DFT results

DFT-r2SCAN gives ullmannite-type IrSbSe a V/N of 20 Å3/atom.